First-principles data

With GGA-PBEsol, we obtain for a neutral interstitial C atom (C(i)) in rutile-type RuO2 (24-atom simulation cell) a near-Fermi-level density of states (DOS, window half-width ≈ 0.4 eV) of 0.567 states/eV per atom.
With r²SCAN, we obtain for a neutral native N interstitial (N(i)) in Hf3Zr3C2N2 (space group P1, No. 1) (30-atom simulation cell) a near-Fermi-level density of states (DOS, window half-width ≈ 0.4 eV) of 0.354 states/eV per atom.
With GGA-PBE, we obtain for a neutral O interstitial in HgIn (space group R-3m) (32-atom cell) a near-Fermi-level density of states (DOS, window half-width ≈ 0.4 eV) of 0.399 states/eV per atom.
With LDA, we obtain for Co3Al8 (space group C2/m, No. 12) a near-Fermi-level density of states (DOS, window half-width ≈ 0.4 eV) of 0.420 states/eV per atom.
Calculations on B substituting for C in V2CN (space group P4/mmm) (25% B) with LDA yield a near-Fermi-level density of states (DOS, window half-width ≈ 0.4 eV) of 0.612 states/eV per atom.
With rev-vdW-DF2, we obtain for PtSeTe (space group P3m1, No. 156) a near-Fermi-level density of states (DOS, window half-width ≈ 0.4 eV) of 0.305 states/eV per atom.
With r²SCAN, we obtain for MnP-type PtSi a near-Fermi-level density of states (DOS, window half-width ≈ 0.4 eV) of 0.230 states/eV per atom.
Calculations on NbZrO4 (space group P-4m2) with GGA-PBE (remark: doubtful) yield a near-Fermi-level density of states (DOS, window half-width ≈ 0.4 eV) of 0.509 states/eV per atom.
With AM05, we obtain for a neutral Ni vacancy in TiNi2Al (space group Fm-3m) (32-atom cell) a near-Fermi-level density of states (DOS, window half-width ≈ 0.4 eV) of 0.801 states/eV per atom.
Calculations on a neutral B-site vacancy (V(B)) (site 1 of 3) in hP12-WB2 (space group P63/mmc, No. 194) (48-atom simulation cell) with GGA-PBE yield a near-Fermi-level density of states (DOS, window half-width ≈ 0.4 eV) of 0.307 states/eV per atom.
With LDA, we obtain for substitutional Ni (Ni(Pt)) in fcc Pt (dopant: Ni, 6.25%) a near-Fermi-level density of states (DOS, window half-width ≈ 0.4 eV) of 1.596 states/eV per atom.
With GGA-PBEsol, we obtain for Nb3W3C5 (space group Cm) a near-Fermi-level density of states (DOS, window half-width ≈ 0.4 eV) of 0.419 states/eV per atom.